Q: What does r²SCAN give for a Ga atom (neighbours O at 1.85, 1.85, 1.86 and 1.87 Å; nearest metal Ga at 2.75 Å; 4.58 Å from the defect) at an O vacancy (charge +1; the missing O was bonded to 3 Ga; nearest metals Ga at 1.7 Å, Ga at 1.7 Å, Ga at 1.9 Å, Ga at 3.2 Å and Zn at 3.3 Å) in amorphous gallium zinc oxide with an atomic Ga:Zn ratio of 5:1 (remark: a learned potential made the glass; this form is never the stable one in HSE06)?
A: The N<sub>s</sub>↑ − N<sub>s</sub>↓ in the atom's PAW sphere is 0.004 electrons, the α minus β p-electron population in the atom's PAW sphere is 0.003 electrons and the local d spin magnetization in the PAW sphere is 0.000 electrons.

Task: estimate the r²SCAN result for a Ga atom (neighbours O at 1.80, 1.84 and 1.90 Å; nearest metal Ga at 2.61 Å; 3.78 Å from the defect) at an O vacancy holding one H (charge 0; as H on metal; the missing O was bonded to 3 Ga; nearest metals Ga at 1.7 Å, Ga at 1.8 Å, Ga at 2.4 Å, Ga at 3.0 Å and Ga at 3.2 Å) in amorphous Ga2O3 (remark: a learned potential made the glass; this form is never the stable one in HSE06).
Answer: N<sub>s</sub>↑ − N<sub>s</sub>↓ in the atom's PAW sphere 0.061 electrons, α minus β p-electron population in the atom's PAW sphere 0.082 electrons and local d spin magnetization in the PAW sphere 0.019 electrons

Q: What does HSE06 on r²SCAN geometries give for an O atom (neighbours Zn at 1.91 Å (which has 4 O), Zn at 1.98 Å (4 O), Zn at 1.99 Å (5 O), Zn at 2.05 Å (5 O); 3.42 Å from the defect) at an O vacancy (charge +1; the missing O was bonded to 1 In and 3 Zn; nearest metals Zn at 1.9 Å, Zn at 1.9 Å, Zn at 2.5 Å, In at 2.6 Å and In at 3.3 Å) in amorphous indium zinc oxide with an atomic In:Zn ratio of 1:3 (remark: a learned potential made the glass; it may ionize in a larger cell; this form is never the stable one in HSE06)?
A: The N<sub>s</sub>↑ − N<sub>s</sub>↓ in the atom's PAW sphere is 0.004 electrons and the α minus β p-electron population in the atom's PAW sphere is 0.028 electrons.

Q: What does LAK on r²SCAN geometries give for an In atom (neighbours O at 2.15, 2.20, 2.20 and 2.30 Å; nearest metal Zn at 2.64 Å; 3.83 Å from the defect) with the most spin in its sphere at an O vacancy (charge +1; the missing O was bonded to 3 In and 1 Zn; nearest metals In at 2.3 Å, In at 2.4 Å, Zn at 2.5 Å, In at 2.8 Å and Ga at 3.0 Å) in In-Ga-Zn oxide (amorphous, 2:1:3 metal atomic ratio) (remark: a learned potential made the glass; this form is never the stable one in HSE06)?
A: The N<sub>s</sub>↑ − N<sub>s</sub>↓ in the atom's PAW sphere is 0.163 electrons, the α minus β p-electron population in the atom's PAW sphere is 0.113 electrons and the local d spin magnetization in the PAW sphere is -0.002 electrons.

Q: What does LAK on r²SCAN geometries give for an O atom (neighbours Ga at 1.88 Å (which has 3 O), Ga at 1.88 Å (4 O), Zn at 2.09 Å (4 O); 2.52 Å from the defect) at an O vacancy (charge +1; the missing O was bonded to 2 Ga and 2 Zn; nearest metals Ga at 1.8 Å, Zn at 2.0 Å, Zn at 2.3 Å, Ga at 2.4 Å and Ga at 3.6 Å) in amorphous InGaZnO4 (cooled at 3 K/ps) (remark: a learned potential made the glass; this form is never the stable one in HSE06)?
A: The N<sub>s</sub>↑ − N<sub>s</sub>↓ in the atom's PAW sphere is 0.005 electrons and the α minus β p-electron population in the atom's PAW sphere is 0.050 electrons.

Task: estimate the r²SCAN result for an In atom (neighbours O at 2.11, 2.17, 2.17, 2.18, 2.29 and 2.32 Å; nearest metal Zn at 3.25 Å; 5.1 Å from the defect) at an O vacancy (charge +1; the missing O was bonded to 3 In and 1 Zn; nearest metals In at 1.9 Å, In at 2.1 Å, In at 2.7 Å, Zn at 2.7 Å and In at 3.6 Å) in amorphous In-Ga-Zn oxide (In:Ga:Zn = 5:1:3) (remark: a learned potential made the glass; it may ionize in a larger cell; this form is never the stable one in HSE06).
Answer: N<sub>s</sub>↑ − N<sub>s</sub>↓ in the atom's PAW sphere 0.003 electrons, α minus β p-electron population in the atom's PAW sphere 0.001 electrons and local d spin magnetization in the PAW sphere 0.001 electrons

Task: estimate the r²SCAN result for an In atom (neighbours O at 2.12, 2.17, 2.18, 2.19 and 2.20 Å; nearest metal Zn at 2.87 Å; 2.19 Å from the defect) at an O vacancy (charge +1; the missing O was bonded to 3 In and 2 Zn; nearest metals Zn at 1.8 Å, In at 2.2 Å, In at 2.4 Å, Zn at 2.5 Å and In at 2.7 Å) in amorphous In-Zn oxide (In:Zn = 1:2) (remark: a learned potential made the glass; it may ionize in a larger cell; this form is never the stable one in HSE06).
Answer: N<sub>s</sub>↑ − N<sub>s</sub>↓ in the atom's PAW sphere 0.034 electrons, α minus β p-electron population in the atom's PAW sphere 0.033 electrons and local d spin magnetization in the PAW sphere 0.010 electrons

Q: What does HSE06 on r²SCAN geometries give for a Zn atom (neighbours O at 1.95, 1.98 and 2.11 Å; nearest metal Zn at 2.73 Å; 2.84 Å from the defect) with the most spin in its sphere at an O vacancy holding one H (charge 0; as H on metal; the missing O was bonded to 1 Ga and 2 Zn; nearest metals Ga at 1.8 Å, Zn at 2.1 Å, Zn at 2.7 Å, Zn at 2.8 Å and Zn at 3.7 Å) in In-Ga-Zn oxide (amorphous, 1:1:2 metal atomic ratio) (remark: a learned potential made the glass; it may ionize in a larger cell; this form is never the stable one in HSE06)?
A: The N<sub>s</sub>↑ − N<sub>s</sub>↓ in the atom's PAW sphere is 0.100 electrons, the α minus β p-electron population in the atom's PAW sphere is 0.052 electrons and the local d spin magnetization in the PAW sphere is 0.001 electrons.

Q: What does LAK on r²SCAN geometries give for a Ga atom (neighbours O at 1.83, 1.93, 1.93 and 2.21 Å; H at 1.61 Å; nearest metal Ga at 3.03 Å; 1.61 Å from the defect) at an O vacancy holding one H (charge 0; as H on metal; the missing O was bonded to 1 In and 3 Ga; nearest metals Ga at 2.1 Å, In at 2.1 Å, Ga at 2.3 Å, Ga at 2.4 Å and Ga at 3.3 Å) in amorphous In-Ga oxide (In:Ga = 1:2) (remark: a learned potential made the glass; this form is never the stable one in HSE06)?
A: The N<sub>s</sub>↑ − N<sub>s</sub>↓ in the atom's PAW sphere is 0.039 electrons, the α minus β p-electron population in the atom's PAW sphere is 0.041 electrons and the local d spin magnetization in the PAW sphere is 0.003 electrons.

Task: estimate the LAK on r²SCAN geometries result for a Ga atom (neighbours O at 1.86, 1.93 and 1.94 Å; nearest metal Zn at 2.84 Å; 1.7 Å from the defect) with the most spin in its sphere at an O vacancy (charge +1; the missing O was bonded to 1 Ga and 3 Zn; nearest metals Ga at 1.7 Å, Zn at 2.1 Å, Zn at 2.4 Å, Zn at 2.7 Å and Zn at 3.3 Å) in In-Ga-Zn oxide (amorphous, 1:3:6 metal atomic ratio) (remark: a learned potential made the glass; this form is never the stable one in HSE06).
Answer: N<sub>s</sub>↑ − N<sub>s</sub>↓ in the atom's PAW sphere 0.145 electrons, α minus β p-electron population in the atom's PAW sphere 0.088 electrons and local d spin magnetization in the PAW sphere 0.003 electrons

Task: estimate the LAK on r²SCAN geometries result for a Zn atom (neighbours O at 1.95, 1.95 and 1.98 Å; nearest metal Zn at 2.65 Å; 1.37 Å from the defect) with the most spin in its sphere at an O vacancy (charge +1; the missing O was bonded to 1 Ga and 3 Zn; nearest metals Zn at 1.4 Å, Zn at 2.1 Å, Zn at 2.2 Å, Ga at 2.3 Å and Zn at 3.4 Å) in amorphous gallium zinc oxide with an atomic Ga:Zn ratio of 1:5 (remark: a learned potential made the glass; this form is never the stable one in HSE06).
Answer: N<sub>s</sub>↑ − N<sub>s</sub>↓ in the atom's PAW sphere 0.072 electrons, α minus β p-electron population in the atom's PAW sphere 0.073 electrons and local d spin magnetization in the PAW sphere 0.000 electrons

Task: estimate the r²SCAN result for an O atom (neighbours Ga at 1.86 Å (which has 4 O), Ga at 1.87 Å (4 O), Zn at 2.01 Å (4 O); 2.56 Å from the defect) at interstitial H (charge 0; as H on metal; nearest metals Zn at 1.7 Å, Zn at 2.0 Å, Ga at 3.0 Å, Ga at 3.1 Å and Ga at 3.1 Å) in amorphous Ga-Zn oxide (Ga:Zn = 1:1) (remark: a learned potential made the glass; this form is never the stable one in HSE06).
Answer: N<sub>s</sub>↑ − N<sub>s</sub>↓ in the atom's PAW sphere 0.006 electrons and α minus β p-electron population in the atom's PAW sphere 0.084 electrons